Calculated properties

[r2SCAN+rVV10] Ti_Hf point defect in suspended monolayer 1T-HfSe₂ (remark: not checked against measurements): formation energy when neutral (from hcp Ti and hcp Hf) = 0.86 eV
[r2SCAN+rVV10] interstitial Se inside the layer in free-standing monolayer 1T-PtSe2 (remark: depends on the cell's size; the same atoms are lower as another defect; not checked against measurements): formation energy when neutral (from solid Se) = 2.84 eV, formation energy when neutral (Pt-rich) = 3.37 eV, formation energy when neutral (Se-rich) = 2.84 eV
[HSE06] Be_Sn point defect in suspended monolayer 1T-SnS₂ (remark: a lower bound, as the guest's own compounds aren't counted; not checked against measurements): formation energy when neutral (Sn-rich, with Be from hcp Be) = 0.94 eV, formation energy when neutral (S-rich, with Be from hcp Be) = -0.42 eV
[HSE06] silver atom replacing sulfur in a free-standing 2H-WS₂ monolayer (remark: a lower bound, as the guest's own compounds aren't counted; not checked against measurements): formation energy when neutral (W-rich, with Ag from fcc Ag) = 2.32 eV, formation energy when neutral (S-rich, with Ag from fcc Ag) = 3.69 eV
[rev-vdW-DF2] Fe_W-V_Se defect pair in a free-standing 2H-WSe₂ monolayer (remark: its spin or shape changed in this method; not checked against measurements): formation energy when neutral (from bcc Fe, bcc W and solid Se) = 3.78 eV
[rev-vdW-DF2] O on S's site in free-standing monolayer MoS2 (2H) under 2% biaxial tension (remark: a lower bound, as the guest's own compounds aren't counted; not checked against measurements): formation energy when neutral (Mo-rich, with O from O2 gas) = -2.44 eV, formation energy when neutral (S-rich, with O from O2 gas) = -1.12 eV
[rev-vdW-DF2] sulfur atom replacing tellurium in a free-standing 2H-MoTe₂ monolayer (remark: a lower bound, as the guest's own compounds aren't counted; not checked against measurements): formation energy when neutral (Mo-rich, with S from α-S) = -1.24 eV, formation energy when neutral (Te-rich, with S from α-S) = -0.98 eV
[HSE06] single-layer h-BN (no substrate) with In_B next to V_N (remark: depends on the cell's size; a lower bound, as the guest's own compounds aren't counted; not checked against measurements): formation energy when neutral (B-rich, with In from solid In) = 7.12 eV, formation energy when neutral (N-rich, with In from solid In) = 7.12 eV